the gas-phase dissociative ionization e⁻ + GeH3(NCO) → GeH2(NCO) + H⁺ + 2 e⁻
functional: CCSD(T)//ωB97X-D3(BJ)
remark: not checked against measurements
0 K thermochemical threshold energy: 17.18 eV

gas-phase reaction HfCp2Cl2 + cyclo[NHSiH2NHSiH2] → Hf(NHSiH2NHSiH2Cl)Cp2Cl, second reactant: a molecular model of a silazane ring of two Si; surface modeled: silicon nitride
functional: ωB97X-D3(BJ)
remark: a structure keeps a stray imaginary mode
R_Si–N (reacting bond in reactant 2): 1.73 Å
MBO(Si–N) for the reacting bond in the second reactant: 1.05
Hirshfeld charge of the reacting Si atom in the second reactant: 0.42 e

Mo(110) whose terrace holds 0.9 Cl atoms per nm², etch step *MoO2 + *Cl → MoO2Cl(g) (the Mo is an adatom, and takes Cl from the terrace), periodic surface cell, 1.12 nm² in area
functional: rev-vdW-DF2//r2SCAN+rVV10
remark: not checked against measurements; no saddle was found; the open-shell product is less sure
activation energy: 6.05 eV

single Cu atom on unsupported 1H-phase MoSe₂ monolayer with one substitutional O at an upper-face Se site
functional: RPBE on r2SCAN+rVV10 geometries
remark: the same calculation in r2SCAN+rVV10 missed its lab check
E_ads at the most favorable site, referenced to the isolated atom, positive for binding: 0.67 eV
ΔE_min (ref. adatom on pristine sheet): 0.01 eV

C₂H₅–MoSi₂(110) adsorption system (tetragonal substrate, molybdenum/silicon surface termination)
functional: rev-vdW-DF2
remark: this method missed its lab check
formation energy relative to CH₄(g) and H₂(g): 1.02 eV

zinc-blende AlP in F-43m, In on Al's site, with the pure elements as reservoirs
functional: rev-vdW-DF2 with HSE06 band edges
remark: not checked against measurements
defect formation energy E^f for a mid-gap Fermi level: 1.08 eV
thermodynamically stable charge state at E_F = E_VBM + E_g/2: 0.00 e

gas-phase dissociation Co(CO)2(NO)(CNMe) → Co(CO)2(NO) + CNMe, CNMe: methyl isocyanide
functional: PBE0-D3(BJ)//ωB97X-D3(BJ)
remark: not checked against measurements
bond dissociation energy at 0 K: 1.61 eV

β-phase Si₃N₄ (0001) surface with areal densities of 6.0 NH₂/nm² and 6.0 NH/nm², band of the rock of CH2 bonded to C and Si (mixed with the bend of NH bonded to two Si; rock of CH2 bonded to two C; the lower in wavenumber of 2 such; one mode per cell) at the reacting site after the step N-H* + Si(nPr)Cl3 → N-Si(nPr)Cl2* + HCl, computational cell 1.5 nm² in area
functional: rev-vdW-DF2
remark: such values missed their lab check in r2SCAN+rVV10; the product may have lower forms; less sure, as it couples to atoms that were held
harmonic wavenumber: 676 1/cm

extra Cd atom in OSG (SiCOH) in which one quarter of the bridges are CH₂, mean over the most stable site of each cell
functional: r2SCAN+rVV10 on r2SCAN geometries
remark: not checked against measurements; the glass is a bond-switching model
(2+/+) charge transition level above the VBM: 1.03 eV
(+/0) charge transition level above the VBM: 1.43 eV

amorphous Al₂SiO₅ network, reaction Si-O + HF → Si-F + H-O of one molecule with one Si-O bond, at a 1.7 Å scissile bond chosen as representative, where the attacked silicon has 4 O ligands and the leaving oxygen binds 2 Si and 1 Al at 92° and 139° to the bond
functional: transition-state theory on r2SCAN+rVV10
remark: not checked against measurements; a learned potential made the glass; other bonds change too; the search is unsure in glasses with a metal; includes the molecule's move from another atom, where it may react more easily; no tunnelling or back reaction
log10 of the first-order rate constant in s⁻¹ at 400 °C for a molecule adjacent to the bond: 3.1
log10 of the first-order rate constant in s⁻¹ at 900 °C for a molecule adjacent to the bond: 7.5

an O vacancy in amorphous In-Ga-Zn oxide (In:Ga:Zn = 3:2:1), mean over sites
functional: DD-PBE0 + transition-state theory with r2SCAN prefactors
remark: a learned potential made the glass; not checked against measurements; only 14 of 32 sites gave a value; in r2SCAN it would probably ionise first at most sites; a larger cell would probably lower r2SCAN's barrier at most sites
base-10 logarithm of the transition-state-theory rate (per second) for the lowest-barrier vacancy hop, q = 0, 100 °C: -7.2
base-10 logarithm of the transition-state-theory rate (per second) for the lowest-barrier vacancy hop, q = 0, 250 °C: -1.2
base-10 logarithm of the transition-state-theory rate (per second) for the lowest-barrier vacancy hop, q = 0, 400 °C: 2.1

gas-phase reaction VCl3(NCO) → VCl3 + NCO
functional: a collision-limit estimate on CCSD(T)//PBE0-D3(BJ)
remark: not checked against measurements; the program warned about an electronic state
log10 of an upper bound on the high-pressure rate constant in s⁻¹ at 200 °C: -18.6
log10 of an upper bound on the high-pressure rate constant in s⁻¹ at 300 °C: -12.1
log10 of an upper bound on the high-pressure rate constant in s⁻¹ at 400 °C: -7.6

otherwise clean Si(001)-2×1 with an in-plane strain of −3.0%, reaction SiH2* → SiH* + H* (decomposition of an adsorbed fragment; the group's H moves to a surface Si atom that is bonded to its site) bridging neighbouring atoms of two dimers in one row (Si and Si), slab model with a 2.22 nm² lateral cell
functional: HSE06-D3(BJ)//r2SCAN+rVV10
remark: r2SCAN+rVV10 missed its lab check on barriers; a spin crossing wasn't calculated; a state with two lone dangling bonds may have a lower, spin-polarized form
activation energy: 1.06 eV

RP-type layered perovskite Ba₃Hf₂O₇, stress-free, space group I4/mmm, the ideal Ruddlesden-Popper cell's axes a ≤ b, single domain at 0 K and fixed strain
functional: PBEsol
remark: not checked against measurements
large-signal ε_r (E ∥ b, ±1 MV/cm): 40.9
ΔP_b from 0 to 1 MV/cm (E ∥ b): 3.54 μC/cm2
energy storage density at 1 MV/cm along b: 1.76 J/cm³

Au atom occupying an Ta site in amorphous Ta₅₀Si₂₀N₃₀, site-averaged
functional: RPBE on r2SCAN geometries
remark: not checked against measurements; a learned potential made the glass; only 1 site gave a value; sites were chosen for an easy hop of the host's atom
migration barrier into a neighboring Ta vacancy: 0.93 eV
E_a(vacancy hop) − E_a(Ta self-hop), from barrier difference minus vacancy binding: -1.38 eV

gas-phase reaction Si(NEtMe)4 → Si(NEtMe)3 + NEtMe
functional: PBE0-D3(BJ)
remark: not checked against measurements
bond dissociation enthalpy at 298 K: 390.4 kJ/mol
ΔS_rxn at 298 K and 1 bar: 218 J/(mol K)